Ni3CoNb4Si4 in Pm, #6 was studied in optB88-vdW, where its density of states within about 0.4 eV of the Fermi level equals 0.613 states/eV per atom.
Cr4SbP7 in P1, #1 was studied in GGA-PBEsol, where its density of states within about 0.4 eV of the Fermi level equals 0.448 states/eV per atom.
Al2B5N4P3 in R3m was studied in r2SCAN+rVV10, where its density of states within about 0.4 eV of the Fermi level equals 0.102 states/eV per atom.
Within r²SCAN, PbSnFe in Ima2, #46 (AFM stacking of FM (110) layers) is found to have a density of states within about 0.4 eV of the Fermi level of 0.670 states/eV per atom, a largest spin moment on one atom of 2.851 μB and an energy relative to the ferromagnetic start of 167.0 meV per Fe atom.
Within r2SCAN-L, RuHfGe in Pnma, #62 is found to have a density of states within about 0.4 eV of the Fermi level of 0.391 states/eV per atom.
C6H14AgN4O12 in P-1, #2 (+2% (001) biaxial strain, out-of-plane dimension fixed) was studied in r2SCAN+D3(BJ) (remark: doubtful: the average over energy may be far from the value at the Fermi level itself, and can even change the other way), where its density of states within about 0.4 eV of the Fermi level equals 0.086 states/eV per atom.
CrPt5P in P4/mmm (spins parallel) was studied in r²SCAN, where its density of states within about 0.4 eV of the Fermi level equals 0.655 states/eV per atom, its spin polarisation near the Fermi level equals 63.32 % and its largest spin moment on one atom equals 3.430 μB.
Al6OsReU4 in P-3m1, #164 (+3% uniaxial strain parallel to [0001]) was studied in DFT-LDA, where its density of states within about 0.4 eV of the Fermi level equals 1.685 states/eV per atom, its spin polarisation near the Fermi level equals 27.25 %, its largest spin moment on one atom equals 1.489 μB, its energy relative to the unstrained cell equals 8.568 meV/atom and its uniaxial stress, positive in tension equals 5.508 GPa.
NaGe6 in Cmcm, #63 was studied in HSE, where its density of states within about 0.4 eV of the Fermi level equals 0.267 states/eV per atom.
Al3B4N6As in R3m (-0.8% biaxial strain in the (0001) plane) was studied in r²SCAN, where its density of states within about 0.4 eV of the Fermi level equals 0.054 states/eV per atom, its energy relative to the unstrained cell equals 1.898 meV/atom and its mean in-plane stress, positive in tension equals -3.711 GPa.
Within HSE, Al4PdNi7 in Pm, #6 is found to have a density of states within about 0.4 eV of the Fermi level of 0.370 states/eV per atom.
TaSn2PtS8 in P2/m (-1% biaxial strain in the (001) plane) was studied in rev-vdW-DF2 (remark: doubtful: the average over energy may be far from the value at the Fermi level itself, and can even change the other way), where its density of states within about 0.4 eV of the Fermi level equals 0.249 states/eV per atom.
W3NbS4Se4 in Imm2, #44 (uniaxial strain ∥ [001]: +3%, transverse dimensions constant) was studied in HSE06+D3(BJ), where its density of states within about 0.4 eV of the Fermi level equals 0.237 states/eV per atom.
Within r²SCAN, W3Sr2O8 in C2/m, #12 (-3.6% (010) biaxial strain, out-of-plane dimension fixed) is found to have a density of states within about 0.4 eV of the Fermi level of 0.109 states/eV per atom and a mean in-plane stress, positive in tension of -15.84 GPa.
Zn6Zr3HfSc2 in I4mm, #107 ((001) in-plane biaxial strain of -2%) was studied in HSE, where its density of states within about 0.4 eV of the Fermi level equals 0.502 states/eV per atom.
Mo6NbTa5 in Immm, #71 (-4.5% (100) biaxial strain, out-of-plane dimension fixed) was studied in DFT-LDA, where its density of states within about 0.4 eV of the Fermi level equals 0.599 states/eV per atom.
Sc5SiSe4S in C2/m, #12 was studied in r²SCAN, where its density of states within about 0.4 eV of the Fermi level equals 0.240 states/eV per atom.
Within r²SCAN, MoNbSe4 in Pmmn, #59 is found to have a density of states within about 0.4 eV of the Fermi level of 0.511 states/eV per atom.
Ca2Hf2Ni11Pd in I4/mmm was studied in BEEF-vdW, where its density of states within about 0.4 eV of the Fermi level equals 0.978 states/eV per atom, its spin polarisation near the Fermi level equals -23.64 % and its largest spin moment on one atom equals 0.264 μB.
V3NbSe6Te2 in P3m1, #156 (using the NbZr3Se6Te2 cell parameters) was studied in optPBE-vdW, where its density of states within about 0.4 eV of the Fermi level equals 0.602 states/eV per atom, its spin polarisation near the Fermi level equals 21.50 % and its largest spin moment on one atom equals 1.273 μB.
Within DFT-LDA, Mn3AuN in P-4m2 (+3% biaxial strain in the (110) plane) is found to have a density of states within about 0.4 eV of the Fermi level of 0.950 states/eV per atom and a largest spin moment on one atom of 3.171 μB.
Within r2SCAN+rVV10, Al3Ir8Mg4Si in Pm-3m, #221 (remark: doubtful) is found to have a density of states within about 0.4 eV of the Fermi level of 0.227 states/eV per atom.
TiV3SSe7 in Pm was studied in r2SCAN+D3(BJ), where its density of states within about 0.4 eV of the Fermi level equals 0.272 states/eV per atom, its spin polarisation near the Fermi level equals 55.51 % and its largest spin moment on one atom equals 1.135 μB.
TiMo2TaS8 in P-6m2 was studied in r2SCAN+rVV10, where its density of states within about 0.4 eV of the Fermi level equals 0.289 states/eV per atom.